Simulation summary

| Crystal | Space group | Functional | Remark | net magnetization [μB per atom] |
|---|---|---|---|---|
| Sm2O3 | R-3c | r2SCANh | 4f moments left out | 0.00 |
| ruthenium selenide RuSe₂ | P2₁/m | r2SCAN+rVV10 | - | 0.00 |
| calcium chromium oxide Ca₅Cr₃O₁₃ | P6₃/m | DFT (r2SCAN) | - | 0.10 |
| CoGeMo₂Se₆ | P3̄m1 | r2SCAN+rVV10 | - | 0.00 |